Calculated properties

crystal	theory	shear modulus (Hill average) [GPa]	Young's modulus (Hill average) [GPa]	elastic constant C11 [GPa]	elastic constant C12 [GPa]	elastic constant C13 [GPa]	elastic constant C33 [GPa]
geikielite (magnesium titanate)	PBEsol	89.96	230.4	331.3	144.6	93.47	270.7